## hydroxylated wurtzite ZnO(0001), with 5.6 bridging OH per nm², Si atom (bonded to 3 H and N, and to O of the surface; one of 2 alike) of intact adsorbed trisilylamine, coverage 0.92 per nm²
HSE06 ΔSCF on r²SCAN+rVV10 geometries results
remark: its lab check passed, but had no case like this; the slab has an unscreened polarization field; the slab's own field lowers the top's lines by roughly 0.2 eV against the substrate's; at best metastable, as a reacted form is lower; a bond of the surface opens
Si 2p3/2 core ionization energy (relative to the vacuum level of the surface with no adsorbate, calibrated using one experimental peak): 104.41 eV

## hydrogen-terminated germanium (111) surface with a single hydrogen atom on every outermost germanium atom, ordered monolayer of the alkyne C12H5F17 (Ge-H* + R-C≡CH → Ge-CH=CHR*, R = 1H,1H,2H,2H-perfluorodecyl)
rev-vdW-DF2 results
remark: this kind of calculation missed its lab check
most favourable monolayer density in terms of energy per molecule (of 2.41, 2.89 and 3.61): 2.89 molecules/nm²